Relaxed structures from a DFT study of interstitial Li at the Ga core of the Lomer edge dislocation in GaAs (F-43m)

They can include metastable forms and reference structures, such as a clean host or a free molecule. Learned potentials proposed many of the starting structures, and made any amorphous part.

The defect in the dipole's cell (As280Ga280Li, charge +1), relaxed in r2SCAN:
561
Lattice="19.9079 -20.1493 -2.0116 19.9108 20.1493 1.9971 0 0 16.0337" pbc="T T T"
Ga 19.938 -18.006 -0.008
As 22.028 -16.563 -0.009
As 18.066 -16.511 -0.008
Ga 24.427 -12.283 -0.01
Ga 20.437 -12.25 -0.008
Ga 16.543 -12.141 -0.006
Ga 12.63 -11.977 -0.005
As 26.508 -10.883 -0.01
As 18.53 -10.753 -0.007
As 22.451 -10.812 -0.01
As 10.615 -10.672 -0.004
As 14.637 -10.677 -0.006
Ga 8.633 -6.676 -0.003
Ga 12.597 -6.676 -0.006
Ga 16.499 -6.567 -0.007
Ga 20.371 -6.479 -0.009
Ga 24.381 -6.47 -0.01
Ga 28.47 -6.373 -0.011
Ga 32.582 -6.369 -0.012
As 10.615 -5.362 -0.005
As 6.727 -5.225 -0.004
As 14.504 -5.227 -0.006
As 18.358 -5.042 -0.009
As 22.322 -5.031 -0.009
As 26.359 -4.975 -0.011
As 34.693 -4.972 -0.013
As 30.525 -4.851 -0.012
Ga 9.398 -1.244 -0.003
Ga 11.832 -1.248 -0.005
Ga 5.532 -0.837 -0.005
Ga 15.694 -0.843 -0.01
Ga 19.71 -0.754 -0.009
Ga 1.529 -0.747 -0.001
Ga 23.737 -0.702 -0.009
Ga 37.318 -0.698 -0.014
Ga 27.824 -0.62 -0.011
Ga 33.231 -0.618 -0.013
As 19.548 -19.405 1.997
Ga 18.286 -15.095 1.997
Ga 22.248 -15.142 1.997
As 20.323 -13.671 1.996
As 24.336 -13.733 1.996
As 16.474 -13.517 1.998
Ga 18.53 -9.361 1.997
Ga 22.454 -9.367 1.995
Ga 26.5 -9.391 1.995
Ga 30.525 -9.388 1.995
Ga 10.616 -9.331 2
Ga 14.626 -9.333 1.998
As 8.607 -8.016 2.001
As 12.624 -8.016 1.999
As 16.578 -7.934 1.998
As 20.471 -7.901 1.996
As 24.465 -7.93 1.994
As 28.51 -7.872 1.994
Ga 10.615 -4.032 2
Ga 6.842 -3.867 2.001
Ga 14.388 -3.87 1.999
Ga 18.169 -3.634 1.997
Ga 22.139 -3.602 1.995
Ga 26.226 -3.52 1.994
Ga 34.828 -3.516 1.992
Ga 30.528 -3.356 1.993
As 8.789 -2.515 2
As 12.443 -2.515 2
As 5.114 -2.222 2.002
As 16.117 -2.224 1.997
As 20.056 -2.155 1.996
As 24.064 -2.12 1.995
As 36.989 -2.117 1.99
As 28.226 -2.022 1.994
As 32.827 -2.021 1.992
Ga 13.109 1.829 1.998
Ga 8.063 1.865 2.002
Ga 4.023 2.09 2.003
Ga 17.252 2.058 1.997
Ga 21.209 2.14 1.996
Ga 25.136 2.204 1.996
Ga 35.918 2.207 1.99
Ga 28.794 2.683 1.993
Ga 32.258 2.683 1.992
As 10.604 3.092 2
As 6.201 3.482 2.002
As 15.032 3.468 1.999
As 19.117 3.592 1.997
As 23.076 3.638 1.996
As 26.772 3.934 1.994
As 34.28 3.935 1.992
As 30.526 4.28 1.993
Li 12.68 4.662 1.999
Ga 8.594 7.724 2.001
Ga 12.637 7.768 1.999
Ga 16.718 7.875 1.998
Ga 20.707 7.901 1.997
Ga 24.599 8.008 1.995
Ga 28.512 8.172 1.994
As 10.608 9.254 2
As 14.642 9.281 1.999
As 18.694 9.341 1.998
As 22.612 9.397 1.995
As 26.504 9.472 1.994
Ga 24.644 13.584 1.994
Ga 16.764 13.686 1.999
Ga 20.772 13.673 1.997
As 18.823 15.123 1.997
As 22.784 15.109 1.995
Ga 19.942 -18.005 4.001
As 22.036 -16.565 4
As 18.069 -16.511 4.001
Ga 24.426 -12.281 4.001
Ga 20.437 -12.249 4.001
Ga 16.543 -12.141 4.002
Ga 12.63 -11.977 4.003
As 26.507 -10.881 3.999
As 18.53 -10.753 4.002
As 22.45 -10.811 4
As 10.615 -10.672 4.004
As 14.637 -10.677 4.003
Ga 8.633 -6.676 4.005
Ga 12.597 -6.676 4.003
Ga 16.499 -6.567 4.003
Ga 20.371 -6.479 4
Ga 24.381 -6.469 3.999
Ga 28.47 -6.373 3.998
Ga 32.582 -6.37 3.999
As 10.615 -5.362 4.005
As 6.727 -5.225 4.005
As 14.504 -5.227 4.004
As 18.358 -5.042 4.002
As 22.321 -5.031 4
As 26.358 -4.974 3.998
As 34.693 -4.972 3.996
As 30.525 -4.851 3.997
Ga 9.398 -1.244 4.003
Ga 11.832 -1.248 4.005
Ga 5.532 -0.837 4.01
Ga 15.694 -0.843 4.005
Ga 19.71 -0.754 4.003
Ga 1.53 -0.747 4.008
Ga 23.737 -0.702 4
Ga 37.318 -0.698 3.995
Ga 27.824 -0.62 3.998
Ga 33.231 -0.617 3.996
As 7.736 0.512 4.023
As 13.496 0.509 4.023
As 3.666 0.69 4.01
As 17.565 0.681 4.014
As 21.594 0.742 4.001
As 25.627 0.817 4
As 35.426 0.819 3.994
As 29.283 1.346 3.998
As 31.769 1.346 3.996
Ga 10.561 4.63 4.042
Ga 6.383 4.911 4.015
Ga 14.873 4.92 4.039
Ga 18.899 5.007 4.008
Ga 22.858 5.053 4.001
Ga 26.682 5.307 3.998
Ga 34.371 5.307 3.996
Ga 30.527 5.579 3.997
As 8.563 6.221 4.008
As 12.652 6.245 4.037
As 16.814 6.425 4.005
As 20.821 6.479 4.002
As 24.668 6.632 3.999
As 28.517 6.838 3.998
As 32.535 6.839 3.996
Ga 14.643 10.771 4.006
Ga 18.69 10.786 4.003
Ga 22.613 10.79 4
Ga 26.516 10.816 3.999
As 16.681 12.225 4.004
As 24.564 12.217 3.999
As 12.63 12.281 4.004
As 20.672 12.25 4.001
Ga 22.974 16.519 4
Ga 19.007 16.553 4.002
As 21.089 17.999 4
As 19.55 -19.405 6.005
Ga 18.288 -15.095 6.005
Ga 22.252 -15.142 6.005
As 20.325 -13.672 6.004
As 24.341 -13.736 6.004
As 16.475 -13.518 6.006
Ga 18.53 -9.361 6.006
Ga 22.454 -9.366 6.004
Ga 26.499 -9.39 6.004
Ga 30.524 -9.39 6.006
Ga 10.615 -9.331 6.008
Ga 14.626 -9.333 6.007
As 8.607 -8.016 6.01
As 12.624 -8.016 6.008
As 16.578 -7.933 6.007
As 20.471 -7.901 6.005
As 24.464 -7.929 6.003
As 28.51 -7.871 6.002
Ga 10.614 -4.031 6.01
Ga 6.844 -3.866 6.009
Ga 14.387 -3.868 6.008
Ga 18.167 -3.632 6.006
Ga 22.137 -3.6 6.004
Ga 26.225 -3.519 6.002
Ga 34.828 -3.516 6.001
Ga 30.527 -3.356 6.002
As 8.79 -2.512 6.009
As 12.441 -2.515 6.012
As 5.115 -2.221 6.015
As 16.115 -2.222 6.012
As 20.054 -2.154 6.008
As 24.063 -2.119 6.004
As 36.989 -2.117 5.999
As 28.226 -2.022 6.002
As 32.827 -2.021 6
Ga 8.162 1.908 6.018
Ga 13.052 1.911 6.013
Ga 4.04 2.094 6.013
Ga 17.194 2.095 6.012
Ga 21.201 2.142 6.006
Ga 25.134 2.205 6.004
Ga 35.92 2.207 5.998
Ga 28.793 2.683 6.002
Ga 32.259 2.683 6.001
As 10.608 3.098 6.022
As 6.228 3.467 6.014
As 14.999 3.461 6.019
As 19.105 3.584 6.009
As 23.073 3.637 6.005
As 26.771 3.934 6.002
As 34.281 3.934 6
As 30.526 4.28 6.001
Ga 8.592 7.723 6.018
Ga 16.719 7.873 6.015
Ga 20.707 7.901 6.007
Ga 24.599 8.008 6.004
Ga 28.512 8.172 6.002
As 10.608 9.253 6.01
As 14.641 9.277 6.01
As 18.693 9.341 6.008
As 22.612 9.397 6.004
As 26.504 9.472 6.003
Ga 24.644 13.584 6.003
Ga 16.764 13.686 6.008
Ga 20.772 13.673 6.006
As 18.823 15.123 6.006
As 22.785 15.109 6.005
Ga 12.635 7.763 6.06
Ga 19.944 -18.004 8.009
As 22.039 -16.565 8.008
As 18.07 -16.511 8.009
Ga 24.428 -12.282 8.007
Ga 20.437 -12.25 8.009
Ga 16.543 -12.141 8.01
Ga 12.63 -11.978 8.012
As 26.509 -10.882 8.006
As 18.53 -10.754 8.01
As 22.451 -10.812 8.007
As 10.615 -10.673 8.012
As 14.637 -10.677 8.011
Ga 8.633 -6.676 8.014
Ga 12.597 -6.675 8.012
Ga 16.498 -6.566 8.011
Ga 20.37 -6.478 8.009
Ga 24.38 -6.468 8.007
Ga 28.47 -6.373 8.006
Ga 32.582 -6.37 8.005
As 10.615 -5.362 8.014
As 6.728 -5.224 8.014
As 14.504 -5.225 8.013
As 18.357 -5.041 8.011
As 22.32 -5.03 8.009
As 26.358 -4.974 8.006
As 34.693 -4.972 8.004
As 30.525 -4.851 8.005
Ga 9.397 -1.239 8.013
Ga 11.831 -1.238 8.013
Ga 5.545 -0.826 8.017
Ga 15.681 -0.825 8.011
Ga 1.534 -0.745 8.016
Ga 19.699 -0.747 8.01
Ga 23.733 -0.7 8.008
Ga 37.32 -0.698 8.003
Ga 27.822 -0.619 8.006
Ga 33.231 -0.617 8.004
As 7.744 0.525 8.018
As 13.481 0.529 8.014
As 3.671 0.692 8.017
As 17.558 0.691 8.012
As 21.59 0.743 8.009
As 25.625 0.817 8.008
As 35.427 0.819 8.003
As 29.283 1.346 8.006
As 31.769 1.346 8.005
Ga 10.607 4.637 8.019
Ga 6.394 4.912 8.017
Ga 14.838 4.916 8.018
Ga 18.891 5.009 8.012
Ga 22.855 5.053 8.009
Ga 26.681 5.306 8.007
Ga 34.371 5.307 8.004
Ga 30.526 5.579 8.005
As 8.576 6.215 8.016
As 12.651 6.213 8.019
As 16.8 6.414 8.013
As 20.817 6.477 8.01
As 24.667 6.631 8.007
As 28.517 6.838 8.006
As 32.535 6.838 8.004
Ga 14.644 10.768 8.017
Ga 18.69 10.786 8.012
Ga 22.613 10.79 8.009
Ga 26.516 10.817 8.007
As 16.68 12.225 8.012
As 24.565 12.217 8.008
As 12.63 12.28 8.013
As 20.672 12.251 8.01
Ga 22.975 16.52 8.01
Ga 19.008 16.554 8.011
As 21.089 17.999 8.01
As 19.55 -19.405 10.013
Ga 18.288 -15.095 10.013
Ga 22.252 -15.142 10.012
As 20.325 -13.672 10.013
As 24.341 -13.736 10.011
As 16.475 -13.518 10.015
Ga 18.529 -9.361 10.014
Ga 22.454 -9.367 10.011
Ga 26.499 -9.39 10.009
Ga 30.524 -9.39 10.004
Ga 10.615 -9.332 10.017
Ga 14.626 -9.333 10.015
As 8.606 -8.017 10.018
As 12.623 -8.016 10.016
As 16.578 -7.934 10.015
As 20.471 -7.901 10.013
As 24.464 -7.929 10.011
As 28.51 -7.871 10.009
Ga 10.615 -4.029 10.017
Ga 6.844 -3.865 10.018
Ga 14.386 -3.864 10.016
Ga 18.163 -3.628 10.013
Ga 22.135 -3.599 10.012
Ga 26.224 -3.518 10.01
Ga 34.829 -3.516 10.008
Ga 30.527 -3.356 10.009
As 8.79 -2.511 10.017
As 12.44 -2.511 10.017
As 5.118 -2.218 10.019
As 16.111 -2.216 10.014
As 20.052 -2.152 10.013
As 24.062 -2.119 10.012
As 36.99 -2.117 10.007
As 28.225 -2.022 10.011
As 32.827 -2.021 10.009
Ga 8.172 1.91 10.018
Ga 13.049 1.913 10.015
Ga 4.045 2.096 10.02
Ga 17.185 2.098 10.014
Ga 21.197 2.144 10.013
Ga 25.133 2.205 10.012
Ga 35.92 2.207 10.007
Ga 28.793 2.683 10.01
Ga 32.259 2.683 10.009
As 10.614 3.107 10.017
As 6.233 3.467 10.018
As 14.994 3.467 10.015
As 19.101 3.583 10.014
As 23.071 3.637 10.013
As 26.77 3.934 10.011
As 34.281 3.934 10.008
As 30.526 4.279 10.01
Ga 8.597 7.725 10.017
Ga 12.634 7.731 10.016
Ga 16.714 7.872 10.015
Ga 20.706 7.901 10.013
Ga 24.598 8.008 10.012
Ga 28.511 8.171 10.01
As 10.615 9.247 10.017
As 14.632 9.27 10.016
As 18.691 9.339 10.015
As 22.612 9.397 10.012
As 26.504 9.471 10.011
Ga 24.644 13.585 10.012
Ga 16.765 13.686 10.016
Ga 20.773 13.674 10.014
As 18.823 15.123 10.014
As 22.785 15.11 10.014
Ga 19.942 -18.005 12.017
As 22.036 -16.565 12.016
As 18.069 -16.511 12.017
Ga 24.426 -12.282 12.013
Ga 20.437 -12.249 12.016
Ga 16.543 -12.141 12.019
Ga 12.63 -11.977 12.02
As 26.507 -10.882 12.013
As 18.53 -10.754 12.018
As 22.45 -10.811 12.015
As 10.615 -10.673 12.021
As 14.637 -10.677 12.019
Ga 8.633 -6.676 12.021
Ga 12.597 -6.675 12.019
Ga 16.498 -6.566 12.018
Ga 20.37 -6.478 12.016
Ga 24.381 -6.469 12.015
Ga 28.47 -6.373 12.013
Ga 32.582 -6.37 12.011
As 10.615 -5.362 12.02
As 6.727 -5.225 12.021
As 14.504 -5.226 12.019
As 18.357 -5.041 12.016
As 22.321 -5.03 12.016
As 26.358 -4.974 12.014
As 34.693 -4.972 12.012
As 30.525 -4.851 12.013
Ga 9.397 -1.238 12.021
Ga 11.831 -1.238 12.021
Ga 5.545 -0.826 12.022
Ga 15.681 -0.825 12.017
Ga 1.534 -0.745 12.024
Ga 19.699 -0.747 12.017
Ga 23.734 -0.7 12.016
Ga 37.32 -0.698 12.011
Ga 27.822 -0.619 12.015
Ga 33.231 -0.617 12.013
As 7.744 0.525 12.019
As 13.482 0.529 12.017
As 3.671 0.692 12.023
As 17.558 0.691 12.015
As 21.59 0.743 12.016
As 25.625 0.817 12.016
As 35.427 0.819 12.011
As 29.283 1.346 12.014
As 31.769 1.346 12.013
Ga 10.607 4.638 12.015
Ga 6.394 4.912 12.02
Ga 14.838 4.916 12.013
Ga 18.891 5.009 12.016
Ga 22.855 5.053 12.017
Ga 26.681 5.306 12.015
Ga 34.371 5.307 12.013
Ga 30.526 5.579 12.014
As 8.576 6.215 12.018
As 12.651 6.213 12.014
As 16.8 6.414 12.017
As 20.817 6.477 12.017
As 24.667 6.631 12.016
As 28.517 6.838 12.015
As 32.535 6.838 12.013
Ga 14.644 10.768 12.015
Ga 18.69 10.786 12.017
Ga 22.613 10.79 12.016
Ga 26.516 10.816 12.015
As 16.68 12.224 12.019
As 24.565 12.217 12.016
As 12.63 12.28 12.02
As 20.672 12.251 12.017
Ga 22.978 16.522 12.017
Ga 19.009 16.555 12.018
As 21.091 18 12.017
As 19.548 -19.405 14.021
Ga 18.286 -15.096 14.021
Ga 22.248 -15.142 14.019
As 20.323 -13.671 14.021
As 24.336 -13.734 14.018
As 16.474 -13.517 14.023
Ga 18.53 -9.361 14.022
Ga 22.454 -9.367 14.019
Ga 26.5 -9.391 14.018
Ga 30.525 -9.388 14.016
Ga 10.615 -9.331 14.025
Ga 14.626 -9.333 14.023
As 8.607 -8.016 14.026
As 12.624 -8.016 14.024
As 16.578 -7.933 14.023
As 20.471 -7.901 14.021
As 24.465 -7.93 14.019
As 28.51 -7.872 14.018
Ga 10.614 -4.031 14.024
Ga 6.844 -3.866 14.026
Ga 14.387 -3.868 14.023
Ga 18.167 -3.632 14.02
Ga 22.138 -3.6 14.02
Ga 26.226 -3.519 14.019
Ga 34.828 -3.516 14.017
Ga 30.527 -3.356 14.018
As 8.79 -2.512 14.024
As 12.441 -2.515 14.022
As 5.115 -2.221 14.023
As 16.115 -2.222 14.016
As 20.054 -2.154 14.019
As 24.063 -2.12 14.02
As 36.989 -2.117 14.015
As 28.226 -2.022 14.019
As 32.827 -2.021 14.017
Ga 8.162 1.908 14.018
Ga 13.052 1.911 14.017
Ga 4.04 2.094 14.027
Ga 17.194 2.095 14.015
Ga 21.201 2.142 14.02
Ga 25.134 2.205 14.021
Ga 35.92 2.207 14.015
Ga 28.793 2.683 14.018
Ga 32.259 2.683 14.017
As 10.608 3.098 14.012
As 6.228 3.467 14.023
As 14.999 3.461 14.011
As 19.105 3.583 14.019
As 23.072 3.637 14.021
As 26.771 3.934 14.019
As 34.281 3.934 14.017
As 30.526 4.28 14.018
Ga 8.592 7.723 14.016
Ga 12.635 7.763 13.972
Ga 16.719 7.873 14.014
Ga 20.707 7.901 14.02
Ga 24.599 8.008 14.02
Ga 28.512 8.171 14.019
As 10.608 9.253 14.023
As 14.641 9.277 14.022
As 18.693 9.341 14.022
As 22.612 9.397 14.02
As 26.504 9.472 14.02
Ga 24.644 13.585 14.02
Ga 16.765 13.686 14.022
Ga 20.772 13.674 14.021
As 18.823 15.123 14.022
As 22.785 15.109 14.02
As 7.736 0.513 16.014
As 13.496 0.508 16.006
As 3.666 0.69 16.031
As 17.565 0.681 16.013
As 21.594 0.742 16.024
As 25.627 0.816 16.025
As 35.426 0.819 16.019
As 29.283 1.346 16.023
As 31.769 1.346 16.021
Ga 10.56 4.63 15.991
Ga 6.383 4.911 16.022
Ga 14.873 4.92 15.992
Ga 18.899 5.007 16.02
Ga 22.858 5.053 16.025
Ga 26.682 5.306 16.023
Ga 34.371 5.307 16.021
Ga 30.527 5.579 16.022
As 8.562 6.222 16.026
As 12.652 6.244 15.995
As 16.815 6.425 16.025
As 20.821 6.479 16.025
As 24.668 6.632 16.024
As 28.517 6.838 16.023
As 32.535 6.839 16.021
Ga 14.643 10.771 16.026
Ga 18.69 10.786 16.026
Ga 22.613 10.79 16.024
Ga 26.516 10.817 16.024
As 16.681 12.225 16.027
As 24.564 12.217 16.024
As 12.63 12.281 16.028
As 20.672 12.25 16.026
Ga 22.975 16.519 16.024
Ga 19.008 16.554 16.026
As 21.089 17.999 16.025
